| Compound | Symmetry | Case | Functional | Remark | Result |
|---|---|---|---|---|---|
| orthorhombic KF·2H2O | Pmc2_1 | F_O defect, site 2b at 0.5 0.21 0.6, in the growth that favours it most | r2SCAN+rVV10 with HSE06 band edges | - | formation energy with the Fermi level at midgap 1.49 eV |
| orthorhombic Cs2RbInP2 | Ibam | In_Rb defect | r2SCAN+rVV10 with HSE06 band edges | - | charge-state transition level (2+/1+) referenced to the VBM 0.36 eV; charge-state transition level (2+/1+) under the CBM 1.20 eV; charge-state transition level (1+/0) referenced to the VBM 0.44 eV; charge-state transition level (1+/0) under the CBM 1.11 eV |
| monoclinic Gd11Y5O24(0 0 1) surface | C2 | GdO2-terminated, with O, 2 Y, O, GdO2, GdO3 and 2 Gd beneath, from the bulk band edges | r2SCAN | - | CBM depth below vacuum 0.97 eV |
| BaMg2Sn2 | P4/nmm | (106) surface, ending in Mg3Sn over MgSn3 | r2SCAN | - | isotropic surface stress f (tensile positive) 0.7 N/m |
| marcasite-type FeSe2(1 0 1) surface | Pnnm | Se-terminated, with Fe beneath, from the bulk band edges | HSE06 | - | CBM depth below vacuum 3.77 eV |
| rhombohedral Ba4ZrO6(01-12) surface | R-3c | terminated by a half-occupied layer of Ba, with O beneath | r2SCAN | - | isotropic surface stress f (tensile positive) 0.5 N/m |
| monoclinic HfO2 | - | Lu_Hf–N_O center | HSE06 | the host may rearrange around Lu_Hf–N_O(+5); Lu_Hf–N_O(+5) may not be converged; the host may rearrange around Lu_Hf–N_O(+4) | charge-state transition level (5+/4+) referenced to the VBM 0.38 eV; charge-state transition level (5+/4+) under the CBM 5.30 eV |
| orthorhombic ScVO4 | Cmcm | Si_V defect | r2SCAN with HSE06 band edges | further charges may be stable | E_ZPL (electron capture, initial charge 0) 3.24 eV; relaxation energy for electron capture in charge state 0 1.48 eV; average vibrational quantum for electron capture by a centre of charge 0 61 meV; lower limit of the Huang-Rhys parameter for electron capture at q = 0 24.1; classical electron capture barrier ΔE_b (initial charge 0) 0.52 eV; E_em (radiative e⁻ capture, initial charge 0) 1.76 eV |